Simulation summary

| compound | space group | case | theory | remark | result |
|---|---|---|---|---|---|
| CsScS2 | R-3m | neutral S vacancy, 28-atom cell | r²SCAN+rVV10 | doubtful: the moment doesn't fit the electron count, so bands are partly filled on this k-mesh | net μ_spin per cell 1.221 μ_B; highest spin magnetic moment among all atomic sites 0.087 μ_B |
| Mo4SSe4Te3 | Cm | neutral Mo-on-Se antisite (site 4 of 4), 24-atom cell | r²SCAN+rVV10 | - | net μ_spin per cell 2 μ_B; highest spin magnetic moment among all atomic sites 1.872 μ_B |
| CoAl | P3m1 | Cu_{Co} (site 2 of 4), 25% Cu-doped | PBEsol | doubtful | net μ_spin per cell 2.558 μ_B |
| orthorhombic perovskite NaUO3 | - | N_{O} (4-fold site), site fraction 1/24 | MS0 | - | net μ_spin per cell 7 μ_B; highest spin magnetic moment among all atomic sites 1.045 μ_B |